{"formula": "(10-11)-oriented rhombohedral SrTiO3 surface", "sg": "R-3, #148", "case": "slab thickness = 17.8 Å", "xc": "HSE", "specific surface energy [J/m2]": 0.7}
{"formula": "(0 0 1)-oriented orthorhombic Mg8PdAu2 surface", "sg": "Immm, #71", "case": "slab thickness = 12.5 Å", "xc": "GGA-PBEsol", "specific surface energy [J/m2]": 1.0}
{"formula": "(11-20)-oriented trigonal Mg6Ir2Ag surface", "sg": "P-3m1, #164", "case": "slab thickness = 9.1 Å", "xc": "r2SCAN+SOC", "remark": "doubtful: it includes the strain energy of another functional's geometry", "specific surface energy [J/m2]": 1.1}
{"formula": "(11-20)-oriented hexagonal Co3Ni2Ag surface", "sg": "P-6m2, #187", "case": "slab thickness = 3.8 Å", "xc": "r²SCAN", "specific surface energy [J/m2]": 2.0}
{"formula": "(0 0 1)-oriented tetragonal CsO2 surface", "case": "slab thickness = 7.1 Å", "xc": "GGA-PBEsol", "specific surface energy [J/m2]": 0.1}
{"formula": "(1 0 0)-oriented monoclinic Y3BiTe2 surface", "sg": "C2/m, #12", "case": "slab thickness = 12.3 Å", "xc": "HSE", "remark": "doubtful: it includes the strain energy of another functional's geometry", "specific surface energy [J/m2]": 0.4}
{"formula": "(1 0 0)-oriented tetragonal ScGeO surface", "sg": "P4/nmm, #129", "case": "slab thickness = 9.2 Å", "xc": "MACE-MPA-0 (machine-learned potential)", "specific surface energy [J/m2]": 0.9}
{"formula": "(1 0 1)-oriented tetragonal Fe5Ir surface", "sg": "P4/mmm, #123", "case": "slab thickness = 10.7 Å", "xc": "SevenNet-l3i5 (machine-learned potential)", "specific surface energy [J/m2]": 2.2}
{"formula": "(1 1 0)-oriented cubic Cs2RbAsF6 surface", "sg": "Fm-3m, #225", "case": "slab thickness = 6.6 Å", "xc": "HSE", "specific surface energy [J/m2]": 0.1}
{"formula": "(0 1 0)-oriented monoclinic ordered Ba0.2Sr0.8O surface", "sg": "C2/m, #12", "case": "slab thickness = 7.3 Å", "xc": "HSE", "specific surface energy [J/m2]": 1.0}
{"formula": "Y2ZrRh3", "sg": "P-3m1", "case": "(10-10) surface, 16.3 Å film", "xc": "r²SCAN", "specific surface energy [J/m2]": 1.4}
{"formula": "ScAgGa", "sg": "P63/mmc", "case": "(11-20) surface, 6.7 Å film", "xc": "r²SCAN", "specific surface energy [J/m2]": 1.5}
{"formula": "(10-10)-oriented trigonal Sc2ZrN3 surface", "sg": "P-3m1, #164", "case": "slab thickness = 5.5 Å", "xc": "HSE", "remark": "doubtful: it includes the strain energy of another functional's geometry", "specific surface energy [J/m2]": 2.8}
{"formula": "(10-10)-oriented hexagonal Zr3Rh2AuAl3 surface", "sg": "P-62m, #189", "case": "slab thickness = 6.3 Å", "xc": "MS-B86bl", "remark": "doubtful: it includes the strain energy of another functional's geometry", "specific surface energy [J/m2]": 2.1}
{"formula": "(1 0 0)-oriented monoclinic Pd5Ag7 surface", "sg": "C2/m, #12", "case": "slab thickness = 6.4 Å", "xc": "r²SCAN", "specific surface energy [J/m2]": 1.3}
{"formula": "(11-20)-oriented hexagonal CaHgSn surface", "sg": "P63mc, #186", "case": "slab thickness = 9.6 Å", "xc": "r²SCAN", "specific surface energy [J/m2]": 0.8}